transition-state theory on r2SCAN+rVV10 run on a-Al2SiO5, reaction Si-O + HF → Si-F + H-O of one molecule with one Si-O bond, at a typical Si–O–Si linkage of 170°, breaking bond 1.63 Å, target Si bonded to 4 O, leaving O to 2 Si (remark: not checked against measurements; a learned potential made the glass; other bonds change too; the search is unsure in glasses with a metal; the highest of 2 saddles; rough, as the saddle's unstable mode wasn't resolved; no tunnelling or back reaction) finished: decadic logarithm of the rate in s⁻¹, normalised per bond, with the dissolved molecules in equilibrium with 1 bar of gas at 400 °C = -1.8, decadic logarithm of the rate in s⁻¹, normalised per bond, with the dissolved molecules in equilibrium with 1 bar of gas at 900 °C = 1.2
transition-state theory on r2SCAN+rVV10 run on a-Si3N4, reaction Si-N + H2S → Si-SH + H-N of one molecule with one Si-N bond, for one representative 1.74 Å Si–N bond, attacked Si coordinated by 4 N, leaving N by 3 Si, at 109° and 130° to the breaking bond (remark: not checked against measurements; a learned potential made the glass; other bonds change too; the attacked bond doesn't fully break; no tunnelling or back reaction) finished: decadic logarithm of the rate in s⁻¹, normalised per bond, with the dissolved molecules in equilibrium with 1 bar of gas at 400 °C = -30.5, decadic logarithm of the rate in s⁻¹, normalised per bond, with the dissolved molecules in equilibrium with 1 bar of gas at 900 °C = -15.7
transition-state theory on r2SCAN+rVV10 run on a-MgSiO3, reaction Si-O + HF → Si-F + H-O of one molecule with one Si-O bond, scission of one typical 1.61 Å bond, first shell of attacked Si: 4 O, of departing O: 2 Si + 1 Mg, O-centered angles involving this bond 126° and 130° (remark: not checked against measurements; a learned potential made the glass; other bonds change too; the search is unsure in glasses with a metal; the attacked bond doesn't fully break; a higher saddle may lie on the way; no tunnelling or back reaction) finished: decadic logarithm of the rate in s⁻¹, normalised per bond, with the dissolved molecules in equilibrium with 1 bar of gas at 400 °C = -4.3, decadic logarithm of the rate in s⁻¹, normalised per bond, with the dissolved molecules in equilibrium with 1 bar of gas at 900 °C = -0.1
transition-state theory on r2SCAN+rVV10 run on BPSG (Si28B6P4O75 model, Si:B:P = 14:3:2), reaction B-O + NH3 → B-NH2 + H-O of one molecule with one B-O bond, at a representative 1.35 Å B–O bond, attacked B coordinated by 3 O, leaving O by 1 B and 1 Si, B–O–Si angle 149° (remark: not checked against measurements; the glass is a bond-switching model; other bonds change too; no tunnelling or back reaction) finished: decadic logarithm of the rate in s⁻¹, normalised per bond, with the dissolved molecules in equilibrium with 1 bar of gas at 400 °C = -2.5, decadic logarithm of the rate in s⁻¹, normalised per bond, with the dissolved molecules in equilibrium with 1 bar of gas at 900 °C = 0.7
transition-state theory on r2SCAN+rVV10 run on a-SrTiO3, reaction Ti-O + H2O → Ti-OH + H-O of one molecule with one Ti-O bond, one scissile bond (1.8 Å, chosen for a low TS), attacked Ti center bound to 5 O, leaving-group O to 1 Ti and 3 Sr at 100°, 100° and 106° to the scissile bond (remark: not checked against measurements; a learned potential made the glass; other bonds change too; the search is unsure in glasses with a metal; rough, as the saddle's unstable mode wasn't resolved; the attacked bond doesn't fully break; a higher saddle may lie on the way; no tunnelling or back reaction) finished: decadic logarithm of the rate in s⁻¹, normalised per bond, with the dissolved molecules in equilibrium with 1 bar of gas at 400 °C = 8.8, decadic logarithm of the rate in s⁻¹, normalised per bond, with the dissolved molecules in equilibrium with 1 bar of gas at 900 °C = 7.1
transition-state theory on r2SCAN+rVV10 run on a-Nb2O5, reaction Nb-O + H2O → Nb-OH + H-O of one molecule with one Nb-O bond, at a typical Nb–O–Nb linkage of 163°, breaking bond 2 Å, target Nb bonded to 6 O, leaving O to 2 Nb (remark: not checked against measurements; a learned potential made the glass; other bonds change too; may be several orders of magnitude too high; the search is unsure in glasses with a metal; rough, as the saddle's unstable mode wasn't resolved; the attacked bond doesn't fully break; no tunnelling or back reaction) finished: decadic logarithm of the rate in s⁻¹, normalised per bond, with the dissolved molecules in equilibrium with 1 bar of gas at 25 °C = -9.4
transition-state theory on r2SCAN+rVV10 run on a-Zr2Al2O7, reaction Zr-O + H2O → Zr-OH + H-O of one molecule with one Zr-O bond, for one representative 2.06 Å Zr–O bond, attacked Zr coordinated by 8 O, leaving O by 3 Zr, at 111° and 121° to the breaking bond (remark: not checked against measurements; a learned potential made the glass; other bonds change too; the search is unsure in glasses with a metal; the highest of 2 saddles; rough, as the saddle's unstable mode wasn't resolved; the attacked bond doesn't fully break; a higher saddle may lie on the way; no tunnelling or back reaction) finished: decadic logarithm of the rate in s⁻¹, normalised per bond, with the dissolved molecules in equilibrium with 1 bar of gas at 400 °C = -10.3, decadic logarithm of the rate in s⁻¹, normalised per bond, with the dissolved molecules in equilibrium with 1 bar of gas at 900 °C = -3.8
transition-state theory on r2SCAN+rVV10 run on hydrogenated amorphous Si network (H12Si108) in which 10% of the atoms are H, reaction Si-Si + H2 → Si-H + H-Si of one molecule with one Si-Si bond, one Si–Si bond (2.34 Å) chosen for a low-lying TS, with 4 Si around the attacked atom and 4 Si around the leaving atom, whose other bonds lie at 93°, 104° and 139° to it (remark: not checked against measurements; a learned potential made the glass; other bonds change too; some cells of the glass have a lower form; may be several orders of magnitude too high; the highest of 3 saddles; rough, as the saddle's unstable mode wasn't resolved; no tunnelling or back reaction) finished: decadic logarithm of the rate in s⁻¹, normalised per bond, with the dissolved molecules in equilibrium with 1 bar of gas at 25 °C = -7.6